Computed values

When cobalt antimony sulfide (space group Pca2₁) is calculated with r²SCAN, the r2SCAN gap without SOC is 0.74 eV. In experiments on CoSbS (pararammelsbergite type, Pbca), the band gap is 0.5 eV (thermal gap, from data above 600 K, resistivity vs temperature).

We ran r²SCAN+U on Sr₂NiTaO₆ (space group I4/m) and found that its max. atomic-sphere spin moment m_s is 1.03 μB.

When Na₂Ag₂USe₄ (space group C2/m) is calculated with r²SCAN, the distance between the nearest silver and selenium atoms is 2.62 Å, the distance between the nearest uranium and selenium atoms is 2.88 Å and the distance between the nearest sodium and selenium atoms is 2.98 Å.

When SrCoIn₅ (space group P4/mmm) is calculated with r²SCAN, the distance between the nearest cobalt and indium atoms is 2.74 Å and the distance between the nearest strontium and indium atoms is 3.30 Å.

When Y₂W₂C₃ (space group C2/m) is calculated with r²SCAN, the stiffness matrix element C11 is 312 GPa, the stiffness matrix element C12 is 113 GPa, the stiffness matrix element C13 is 134 GPa, the stiffness matrix element C22 is 299 GPa, the stiffness matrix element C23 is 67.5 GPa and the stiffness matrix element C33 is 411 GPa.

We ran r²SCAN on Ba₈Ag₂In (space group C2/m) (remark: elastically unstable) and found that its stiffness matrix element C11 is 25.6 GPa, its stiffness matrix element C12 is 9.2 GPa, its stiffness matrix element C13 is 8.9 GPa, its stiffness matrix element C22 is 27.6 GPa, its stiffness matrix element C23 is 9.3 GPa and its stiffness matrix element C33 is 20.2 GPa.

When LiN₃·H₂O (space group P6₃/mcm) is calculated with r²SCAN, the electron effective mass in the ab plane is 1.1 m_e and the effective mass of electrons along the crystallographic c axis is 1.3 m_e.

When C16H18ClN3O2 (space group P-1) is calculated with r²SCAN+rVV10 shifted to the HSE06 gap, the n(0) is 1.82, the high-frequency relative permittivity is 3.33, the RI at 589 nm is 1.90, the optical birefringence (λ → ∞) is 0.484, the birefringence at 589 nm is 0.593 and the ν_d is 13.

We ran r²SCAN+rVV10 on KAgPaSe₄ (space group P2₁/m) and found that its average volume per atom is 26 Å^3/atom.

When BaCaCu10 (space group Pmmm) is calculated with r²SCAN, the Fermi-level DOS projected onto Ba 5d orbitals (per eV per Ba atom) is 0.89, the Fermi-level DOS projected onto Ca 3d orbitals (per eV per Ca atom) is 0.50 and the Fermi-level DOS projected onto Cu 3d orbitals (per eV per Cu atom) is 0.11.

When La2RuIn (space group Cmcm) is calculated with r²SCAN, the maximum ρλ over the transport axes is 40.0 ×10⁻¹⁶ Ω m².

When La₄Ir₃Ga (space group Pmm2) is calculated with r²SCAN, the Fermi-level DOS projected onto La 5d orbitals (per eV per La atom) is 0.51, the Fermi-level DOS projected onto La 4f orbitals (per eV per La atom) is 0.056, the Fermi-level DOS projected onto Ir 5d orbitals (per eV per Ir atom) is 0.22, the Fermi-level DOS projected onto Ga 4s orbitals (per eV per Ga atom) is 0.020 and the Fermi-level DOS projected onto Ga 4p orbitals (per eV per Ga atom) is 0.56.